First-principles data

At the PBEsol level, a Zn dopant on a Cu site (ZnCu) in monoclinic Cu2B2SSe3 in C2, #5 (on 1 of 8 sublattice sites) shows a computed largest eigenvalue gap in the neighborhood of the Fermi level of 1.173 eV and a computed energy gap between occupied and unoccupied states of 0.000 eV.

At the LDA level, a Cl dopant on a S site (ClS) in orthorhombic BSF in Amm2, #38 (on 1 of 8 sublattice sites) shows a computed largest eigenvalue gap in the neighborhood of the Fermi level of 2.256 eV and a computed energy gap between occupied and unoccupied states of 0.000 eV.

According to r2SCAN+rVV10, Pb substituting for Bi in ScBi2AlO6 in P21/c (1 in 8) has a computed largest eigenvalue gap in the neighborhood of the Fermi level of 2.564 eV and a computed energy gap between occupied and unoccupied states of 0.278 eV.

At the r2SCAN+D3(BJ) level, a neutral Cd interstitial in Cd4SSe3 in Pm (32-atom cell) shows a computed largest eigenvalue gap in the neighborhood of the Fermi level of 0.532 eV and a computed energy gap between occupied and unoccupied states of 0.000 eV.

At the HISS level, a neutral O monovacancy (VO) (site 3 of 3) in monoclinic lanthanum indium oxide in P2_1/m, #11 (30-atom supercell) shows a computed largest eigenvalue gap in the neighborhood of the Fermi level of 2.977 eV and a computed energy gap between occupied and unoccupied states of 2.977 eV.

At the HSE06 level, a Cr dopant on a Cu site (CrCu) in cubic copper(I) tetracyanoborate in P-43m, #215 (on 1 of 4 sublattice sites) shows a computed largest eigenvalue gap in the neighborhood of the Fermi level of 2.967 eV, a computed energy gap between occupied and unoccupied states of 2.967 eV, a M_tot per cell of 5 μB and a maximum local spin moment of 3.450 μB.

According to HSE06, a neutral Se monovacancy (VSe) (site 4 of 4) in monoclinic CsCr5Se8 in C2/m, #12 (28-atom supercell) has a computed largest eigenvalue gap in the neighborhood of the Fermi level of 0.366 eV, a computed energy gap between occupied and unoccupied states of 0.366 eV, a M_tot per cell of 32 μB and a maximum local spin moment of 3.654 μB.

At the SCAN0 level, cubic double perovskite strontium aluminum tantalate shows a computed largest eigenvalue gap in the neighborhood of the Fermi level of 6.279 eV and a computed energy gap between occupied and unoccupied states of 6.279 eV.

At the TPSS level, rhombohedral lithium hexachloroniobate in R-3, #148 shows a computed largest eigenvalue gap in the neighborhood of the Fermi level of 2.242 eV and a computed energy gap between occupied and unoccupied states of 2.242 eV.

According to HSE06, cubic cuprous nitride in Pm-3m, #221 has a computed largest eigenvalue gap in the neighborhood of the Fermi level of 0.881 eV and a computed energy gap between occupied and unoccupied states of 0.881 eV. In the lab, Cu3N (Pm-3m) shows an optical gap of 1.92 eV (anti-ReO3, UV-vis absorption).

According to N12-SX, a neutral Al monovacancy (VAl) in chalcopyrite silver aluminum disulfide (40-atom supercell) (remark: doubtful) has a computed largest eigenvalue gap in the neighborhood of the Fermi level of 2.572 eV, a M_tot per cell of 3 μB and a maximum local spin moment of 0.287 μB. Measurements on undoped AgAlS2 (chalcopyrite, I-42d) find a band gap of 3.13 eV.

According to HSE12, a neutral Mg interstitial in MgGe2I6 in P-1 (36-atom cell) has a computed largest eigenvalue gap in the neighborhood of the Fermi level of 2.352 eV and a computed energy gap between occupied and unoccupied states of 2.352 eV.

According to HSE06, a neutral Sb monovacancy (VSb) (site 1 of 2) in tetragonal Zr3Pd4Sb4 in I-42m, #121 (33-atom supercell) has a computed largest eigenvalue gap in the neighborhood of the Fermi level of 0.315 eV, a computed energy gap between occupied and unoccupied states of 0.000 eV, a M_tot per cell of 1 μB and a maximum local spin moment of 0.192 μB.

At the HSE06 level, a neutral Al self-interstitial (Al_i) in monoclinic Ga5AlSb6 in Pm, #6 (24-atom supercell) shows a computed largest eigenvalue gap in the neighborhood of the Fermi level of 0.623 eV and a computed energy gap between occupied and unoccupied states of 0.000 eV.

According to HISS, Nb substituting for Mo in La2MoO5 in I4/m (1 in 4) has a computed largest eigenvalue gap in the neighborhood of the Fermi level of 1.171 eV and a computed energy gap between occupied and unoccupied states of 0.000 eV.

According to HISS, monoclinic Sn2Ge3S2Se3 in Cm, #8 has a computed largest eigenvalue gap in the neighborhood of the Fermi level of 0.282 eV and a computed energy gap between occupied and unoccupied states of 0.282 eV.

At the PBEsol level, a Mo dopant on a Cu site (MoCu) in chalcopyrite copper gallium ditelluride in I-42d, #122 (on 1 of 16 sublattice sites) shows a computed largest eigenvalue gap in the neighborhood of the Fermi level of 0.306 eV and a computed energy gap between occupied and unoccupied states of 0.000 eV. When undoped CuGaTe2 (chalcopyrite, I-42d) is measured, the band gap is 1.23 eV.

At the HSEsol level, a neutral Se monovacancy (VSe) (next to 2 Pt and 1 Te) in a sheet of PtTeSe4 (36-atom supercell) (remark: doubtful) shows a computed largest eigenvalue gap in the neighborhood of the Fermi level of 0.583 eV and a computed energy gap between occupied and unoccupied states of 0.583 eV.

According to r2SCANh, a neutral Sn monovacancy (VSn) in trigonal SrSn2Se3 in P-3m1, #164 (24-atom supercell) has a computed largest eigenvalue gap in the neighborhood of the Fermi level of 0.635 eV and a computed energy gap between occupied and unoccupied states of 0.508 eV.

According to PBEsol, a Bi dopant on a Sn site (BiSn) in orthorhombic MgSnPAs in I2_12_12_1, #24 (on 1 of 8 sublattice sites) has a computed largest eigenvalue gap in the neighborhood of the Fermi level of 0.215 eV and a computed energy gap between occupied and unoccupied states of 0.000 eV.

According to vdW-DF-cx, ilmenite-type zinc metagermanate has a computed largest eigenvalue gap in the neighborhood of the Fermi level of 2.565 eV and a computed energy gap between occupied and unoccupied states of 2.565 eV.

According to PBE0, F substituting for O (site 1 of 3) in RbScCr2O8 in C2/m (1 in 24) (remark: doubtful) has a computed largest eigenvalue gap in the neighborhood of the Fermi level of 3.383 eV.

According to optB88-vdW, a P dopant on a N site (PN) in monoclinic AgH3NBr in P2_1/m, #11 (on 1 of 12 sublattice sites) has a computed largest eigenvalue gap in the neighborhood of the Fermi level of 2.186 eV and a computed energy gap between occupied and unoccupied states of 2.186 eV.

According to DSH, a Cd dopant on a Cu site (CdCu) in triclinic Rb2CuTaSe4 in P-1, #2 (on 1 of 4 sublattice sites) has a computed largest eigenvalue gap in the neighborhood of the Fermi level of 2.268 eV, a computed energy gap between occupied and unoccupied states of 1.092 eV, a M_tot per cell of 1 μB and a maximum local spin moment of 0.491 μB.